r²SCAN+rVV10 predicts that benzene adsorbed on bare TiN(100) (coverage 0.86 per nm², intact) has a shortest non-bonded adsorbate C to surface Ti distance of 3.15 Å.